DFT results

Crystal & Symmetry & System & Method & Formation energy [eV/atom] \\
\hline
Mn5C2 & C2/c & - & r2SCAN & 0.00 \\
Ba4OCl6 & P63mc & - & r2SCAN & -2.98 \\
Ba$_{2}$SrY$_{2}$Cu$_{2}$PtO$_{10}$ & C2/m, monoclinic & - & r2SCAN+U & -2.51 \\
Co$_{3}$PdTe$_{8}$ & C2/m, monoclinic & - & r2SCAN+rVV10 & -0.21 \\
pyrochlore Lu$_{2}$Mn$_{2}$O$_{7}$ & - & - & r2SCAN & -2.93 \\
C15 LaRu$_{2}$ & Fd-3m, cubic & no spin & r2SCAN & -0.10 \\
Zn$_{3}$BeSe$_{4}$ & I-42m, tetragonal & - & r2SCAN+rVV10 & -0.85 \\
BaAg2SiS4 & I-42m & - & r2SCAN & -1.07 \\